DFT results

crystal & symmetry & case & theory & remark & result \\
\hline
CoAuO2(11-20) surface & No. 166 & 10.0 Å film & HSE & - & VBM depth below vacuum 4.81 eV \\
MnSb2Te4 & P-1 & In substituting for Mn (site 2 of 2), 1 in 4 & HSE & not the ground state; doubtful: it includes the strain energy of another functional's geometry & substitutional energy 0.77 eV \\
MoZrPdSe6 & No. 8 & neutral vacancy on the Se sublattice (V_Se) (site 4 of 6), 27-atom cell, from the pure elements & r²SCAN+rVV10 & - & defect formation enthalpy ΔH_f 1.09 eV \\
Ni3CoCa2P4 & No. 115 & neutral Ca on the Co site (Ca_Co), 40-atom cell, from the pure elements & HSE & doubtful: it includes the strain energy of another functional's geometry & defect formation enthalpy ΔH_f 1.78 eV \\
VTiN & No. 156 & neutral vacancy on the Ti sublattice (v_Ti), 27-atom cell, from the pure elements & r²SCAN & - & defect formation enthalpy ΔH_f 4.11 eV \\
In2Zn2Mg2Sr & No. 166 & - & HSE12s & - & density of states within about 0.4 eV of the Fermi energy 0.272 states/eV per atom \\
AgZrMg & - & (110) slab, about 12 Å thick (on the ordered crystal's own axes), with Zn for the outermost Ag & GGA-PBEsol & - & density of states within about 0.2 eV of the Fermi energy 0.749 states/eV per atom \\
Ni6Ti2Hf3Mg & No. 71 & - & GGA-PBEsol & - & volume 14.5 A^3/atom \\
MgRb2Cl2Br2 & No. 139 & - & vdW-DF-cx & - & m_e* 0.37 mₑ \\
Al3NiRh2Zr2Hf(010) surface & No. 38 & 6.1 Å film & WC & - & workfunction 3.29 eV \\
Hf2CoAu & P21/m & (010) surface, 4.2 Å film & HSE & - & theoretical E_gap 0.00 eV \\
Sn2CaS5 & No. 59 & neutral vacancy on the Ca sublattice (V_Ca), 32-atom cell, from the pure elements & r²SCAN+rVV10 & doubtful: it includes the strain energy of another functional's geometry & defect formation enthalpy ΔH_f 7.06 eV \\
LaK2RbBr6 & No. 146 & Y replacing La (Y_La), 1 in 4 & PBEsol0 & - & theoretical largest E_g near the Fermi energy 6.445 eV; theoretical E_LUMO − E_HOMO 6.445 eV \\
Ir3Mg2Sb(10-10) surface & No. 164 & 11.5 Å film & HSE & - & workfunction 4.19 eV \\
Zn3Hg2Se5 & No. 8 & As replacing Se (As_Se) (site 2 of 5), 1 in 15 & r²SCAN & - & lattice constant a 13.75 angstrom; lattice parameter b 4.103 angstrom; c 10.19 angstrom; average distance from the impurity site to the 4 nearest atoms 2.431 angstrom; relative variation of the volume per atom -0.388 % \\
Ga3InPSb3 & No. 1 & - & r²SCAN & - & theoretical E_gap 0.00 eV \\